DFT results

| Crystal | Space group | System | Method | Calculated min. direct gap [eV] |
|---|---|---|---|---|
| Na₂PbI₄ | #65 | (001)-plane biaxial strain: +2.4%, cell clamped out of plane | DFT-LDA | 2.889 |
| Cs₃SbTe₃ | #160 | - | DFT (PBEsol) | 1.096 |
| CdHg2Zn2S5 | R3m | on the lattice of MgHg2Zn2S5 | DSH | 1.904 |
| Ra₂TlTaO₆ | #225 | - | DD-r²SCANH | 4.383 |
| cubic SrF₂ | - | +4.5% [001]/[110] shear strain | DD-RSH-CAM | 12.96 |
| InGa₂AlP₄ | #25 | - | GW (G₀W₀@PBEsol) | 2.172 |
| Hf2N2Se | Immm | - | r2SCAN meta-GGA | 2.395 |
| InAl₂P₂Sb | #119 | P = 4 GPa | SCAN | 1.320 |
| CaTiF₆ | #12 | - | DSH | 11.72 |
| Zn₆Te₅S | #8 | (001)-plane biaxial strain: +2%, cell clamped out of plane | M05-2X | 4.071 |
| MgCdSSe | #156 | - | HSE06 hybrid DFT | 2.255 |
| layered hexagonal MgMoN₂ | - | (101̄0) plane strained biaxially by +4.5% | rev-vdW-DF2 | 1.473 |